DFT results

At the MACE-MPA-0 (machine-learned potential) level, the (100) surface plane of magnesium selenite in Pnma, no. 62 (t_film = 8.8 Å) shows a surface energy of 0.56 J m⁻².
According to PET-OMat-S (machine-learned potential), AgAuCaPd in I-4m2, no. 119 has a second-order elastic constant C44 of 44.64 GPa, a Poisson's ratio (Hill) of 0.314, a polycrystalline longitudinal sound velocity of 3.610 km/s, a transverse acoustic velocity v_T in polycrystalline form of 1.879 km/s and a Debye characteristic temperature from elastic data of 233.7 K.
According to r²SCAN, the (100) surface plane of NbTa2 in I4/mmm, no. 139 (t_film = 9.8 Å) has an average nearest-neighbor distance of 2.778 angstrom, a slab thickness between the outermost nuclei of 8.009 angstrom and a smallest interatomic separation of 2.731 angstrom.
Experimentally, Na2TiO3 (phase not stated) has a formation enthalpy of -1591.2 kJ/mol (298 K). At the r²SCAN level, Na2TiO3 in C2/c shows a formation energy from the elements of -2.71 eV atom⁻¹.
At the r²SCAN level, the (11-20) surface plane of FeSbV in P6_3/mmc, no. 194 (t_film = 8.7 Å) (remark: doubtful) shows a surface energy of 0.62 J m⁻².
According to HSE, Al2LaSc in Fm-3m, no. 225 has a density of states N(E) averaged over approximately E_F ± 0.4 eV of 0.339 states/eV per atom.
At the r2SCAN-L level, Zn substituting for Al in hcp Al in P63/mmc (1 in 48) (remark: doubtful: it includes the strain energy of another functional's geometry) shows a substitutional energy of 0.16 eV.
According to r²SCAN, the (010) surface of Ag2AsSe3 in Imm2 (12.0 Å film) has an average nearest-neighbor distance of 2.467 angstrom, a slab thickness between the outermost nuclei of 9.983 angstrom and a smallest interatomic separation of 2.336 angstrom.
According to r²SCAN, FePt3Ni3 in Cm has a magnetic moment per atom of 0.88 μ_B/atom.
According to GGA-PBEsol, a neutral I-on-Te antisite in Sr4GeTeI2 in P2/m (32-atom cell, from the pure elements) has an E_form of 0.59 eV.
At the DFT-LDA level, the (110) surface plane of AgHS in Ama2, no. 40 (t_film = 10.8 Å) shows an electron affinity χ of 3.90 eV.
At the mTASK level, a neutral nitrogen monovacancy (V(N)) (site 3 of 3) in Ga6N5P in R3, no. 146 (24-atom supercell) shows a total spin magnetic moment of the cell of 1 Bohr magnetons and a max. atomic spin moment m_s of 0.286 Bohr magnetons.